DFT results

Formula; Symmetry; Case; Theory; Electron affinity [eV]; experimental value
YAgSe₂; P2₁2₁2₁; (001) surface, top layer Se, then YAg, Se and Se, from the bulk band edges; HSE; 4.28; -
antiferroelectric NaCN; Pmmn; (111) surface, ending in N over Na, from the bulk band edges; HSE; 1.01; -
BaLaAuTe₃; Cmcm; (010) surface, top layer Ba, then 2 Te, from the bulk band edges; r2SCAN+rVV10; 2.00; -
Ba₆Fe₈S₁₅; I4/m; (110) surface, top layer Ba₂S, then S, from the bulk band edges; HSE; 2.14; -
Ca2MnTaO6; P21/m; (010) surface, ending in Ca2O2 over 2 O, from the bulk band edges; r2SCAN+U; 2.36; -
forsterite (magnesium orthosilicate); Pnma; (100) surface, top layer Mg, then 2 O, from the bulk band edges; HSE; -0.03; -
Sr₂Ga₂S₅; Pbca; (100) surface, top layer a half layer of Sr₂S₂, then S, from the bulk band edges; HSE; 1.97; -
full-Heusler Fe2NbAl; Fm-3m; (100) surface, ending in half a plane of Fe over NbAl, from the bulk band edges; r²SCAN; 3.56; -
Rb2WS4; Pnma; (100) surface, ending in RbS2 over S, half a plane of W and Rb, from the bulk band edges; r2SCAN+rVV10; 3.70; -
Tl2TiO3; Pnma; (100) surface, ending in O over TlO, from the bulk band edges; HSE; 2.49; -
Ag₂AlBO₄; I4̄; (123) surface, top layer O (out of AgO), then O, BO, Al and Ag, from the bulk band edges; r²SCAN; 5.19; -
ZrSe₂S; P2₁/m; (001) surface, top layer 2 Se, then Zr, from the bulk band edges; HSE; 4.88; -
AgScSnS₄; Imma; (110) surface, top layer a half layer of Ag, then 2 S, from the bulk band edges; HSE; 5.31; -
pentafluorophenylsilver (AgC₆F₅); Cmcm; (100) surface, top layer 2 F, then 2 C, from the bulk band edges; HSE; 3.18; -
Hf₂NiRuSb₂; I4̄2d; (001) surface, top layer Ru (out of NiRu), then Hf₂Sb₂, from the bulk band edges; HSE; 3.42; -
Li₈TaNb₇O₂₄; R3; (101̄0) surface, top layer 4 O, then Li₄TaNb₃O₄, from the bulk band edges; HSE; 3.42; -
ordered Mg₀.₇₅Hg₀.₂₅Te; P4̄3m; (110) surface, top layer Mg₂Te₂, then MgHgTe₂, from the bulk band edges; HSE; 4.03; -
gadolinium tantalate (GdTaO₄); P2/c; (001) surface, top layer O, then O and GdTa, from the bulk band edges; HSE; 2.89; -
Tl2Sn2S3; C2/c; (20-1) surface, ending in TlSnS over S, from the bulk band edges; r2SCAN+rVV10; 3.71; -
Mg₅CdS₆; C2/m; (111) surface, top layer Mg₂S₂, then MgCdS₂, from the bulk band edges; r²SCAN; 2.83; -
Mg(NO3)2·2H2O; P21/c; (001) surface, ending in O over half a plane of O and N, from the bulk band edges; HSE; 3.79; -
monoclinic copper(II) fluoride; P2₁/c; (100) surface, top layer F, then Cu, from the bulk band edges; r²SCAN; 5.83; -
AgPtGaO4; Imma; (101) surface, ending in Ag over 3 O, from the bulk band edges; HSE; 4.81; -
CuSiAsS; R3m; (11-20) surface, ending in CuSiAsS over CuSiAsS, from the bulk band edges; r²SCAN; 4.31; -
Ni₃GeS₄; C2; (111) surface, top layer 2 Ni, then Ge, from the bulk band edges; HSE; 4.43; -
yavapaiite-type BaSn(PO₄)₂; -; (112̄) surface, top layer O, then O and 2 O, from the bulk band edges; HSE; 2.88; -
ordered In₀.₇₅Ga₀.₂₅Sb; I4̄2m; (101) surface, top layer a half layer of In, then Sb, from the bulk band edges; r2SCAN+rVV10; 4.36; -
SrLaCrO4; I4mm; (100) surface, ending in SrLaCrO4 over SrLaCrO4, from the bulk band edges; r2SCAN+U; 0.98; -
K6Co2O5; P42/mnm; (111) surface, ending in K over K and 2 K, from the bulk band edges; r2SCAN+U; -0.02; -
K₂MoO₃S; C2/m; (201̄) surface, top layer K, then KOS, from the bulk band edges; HSE; 1.29; -
w-boron nitride; -; (101̄0) surface, top layer BN, then BN, from the bulk band edges; r²SCAN; 0.80; BN (cubic, F-43m): electron affinity -0.3 eV
CsNaMoO₄·2H₂O; P2₁2₁2₁; (010) surface, top layer a half layer of O, then H, a half layer of O and MoOH, from the bulk band edges; r²SCAN; 1.92; -